DFT results

Calculations on C on O's site next to Mg on Zr's site in monoclinic ZrO2 [P21/c] (charge +2, on the O site with 3 Zr at 2.05 to 2.16 Å) with r2SCAN meta-GGA (remark: such values missed their lab check, which had only other elements) yield an initial-state Zr 3d core-level binding-energy shift relative to the perfect crystal (single atom 3.0 Å from the defect center, lower value of the 2 inequivalent sites at that distance) of 0.24 eV, an initial-state ΔE<sub>B</sub>(Zr 3d) w.r.t. perfect crystal (one atom at r = 3.0 Å from defect center, higher-valued of 2 site types at this r) of 0.36 eV, a Zr 3d E<sub>B</sub>(defective) − E<sub>B</sub>(pristine) in the initial-state picture for an atom 3.3 Å from the defect centre of 0.74 eV, a Zr 3d E<sub>B</sub>(defective) − E<sub>B</sub>(pristine) in the initial-state picture for an atom 3.4 Å from the defect centre of 0.56 eV and a Zr 3d E<sub>B</sub>(defective) − E<sub>B</sub>(pristine) in the initial-state picture for an atom 4.1 Å from the defect centre of 0.65 eV.

Calculations on Ga on Hf's site next to N on O's site in HfZrO4 [Pc] (polar orthorhombic phase, Hf and Zr in alternate (001) planes, charge -2, on the O site with 2 Hf at 2.12 to 2.24 Å and 2 Zr at 2.15 to 2.26 Å) with r2SCAN meta-GGA (remark: such values missed their lab check, which had only other elements) yield a Zr 3d E<sub>B</sub>(defective) − E<sub>B</sub>(pristine) in the initial-state picture for an atom 2.6 Å from the defect centre of -0.68 eV, a Zr 3d E<sub>B</sub>(defective) − E<sub>B</sub>(pristine) in the initial-state picture for an atom 2.8 Å from the defect centre of -0.51 eV, a Zr 3d E<sub>B</sub>(defective) − E<sub>B</sub>(pristine) in the initial-state picture for an atom 3.8 Å from the defect centre of -0.45 eV and a Zr 3d E<sub>B</sub>(defective) − E<sub>B</sub>(pristine) in the initial-state picture for an atom 4.0 Å from the defect centre of -0.43 eV.